First-principles data

At the r²SCAN ΔSCF level, the (F_O–Ba_Hf) defect complex in baddeleyite-type HfO2 (charge -3, on the O site with 3 Hf at 2.04 to 2.14 Å, atom: Hf with 1 F at 2.04 Å and 6 O at 2.11 to 2.32 Å, 2.0 Å from the defect) (remark: such values missed their lab check, which had only other elements; the frozen core may make Hf's shifts 10 to 20% too large) shows a change in hafnium 4f binding energy from its perfect-crystal value of -1.64 eV, an initial-state Hf 4f binding-energy shift with respect to the pristine crystal of -0.81 eV and a final-state contribution to the Hf 4f core-level shift relative to the perfect crystal of -0.83 eV.

At the PBEsol ΔSCF on r²SCAN geometries level, the (Hf_La–Al_La) defect complex in hexagonal La2O3 (P-3m1) (charge +1, atom: Hf with 6 O at 2.10 to 2.19 Å, part of the defect) (remark: such values missed their lab check, which had only other elements; the frozen core may make Hf's shifts 10 to 20% too large) shows a Hf 4f XPS chemical shift vs. Hf on the La site (q = +1) of 0.01 eV.

At the HSE06 ΔSCF level, a Hf atom (bonded to 5 O at 1.95 to 2.50 Å and 1 N at 2.22 Å; bonded to the added N; 1.0 Å into the amorphous HfO2 from the interface) at an O vacancy with added NH (charge +5; spin moment 1 μB; 1.3 Å into the amorphous In2O3 from the interface) in a stack of a-HfO2-coated a-In2O3 (remark: atoms' shifts narrowly missed their lab check; one small model of the interface; the mean of any spin-split line; includes a wider rearrangement of the stack; atoms move off their sites; the passivant doesn't stay bonded at the defect; the frozen core made Hf's shifts 21% too large in test molecules) shows a Hf 4f chemical shift relative to the same atom in the absence of the defect of 1.15 eV.

At the LAK ΔSCF on r²SCAN geometries level, a Hf atom (bonded to 7 O at 2.15 to 2.28 Å and 1 N at 2.19 Å; bonded to the added N; 3.1 Å into the monoclinic HfO2(010) from the electrode's outer plane) at N on O's site (2.1 Å into the monoclinic HfO2(010) from the electrode's outer plane) in a stack of m-HfO2(010) with TiN(001) top and bottom electrodes and 3.7 additional O atoms per nm² (remark: atoms' shifts narrowly missed their lab check; one small model of the interface; without the defect, a final state screened by an electron from the metal, up to 1 eV under the poorly screened one; the frozen core made Hf's shifts 21% too large in test molecules) shows a Hf 4f chemical shift relative to the same atom in the absence of the defect of -0.21 eV.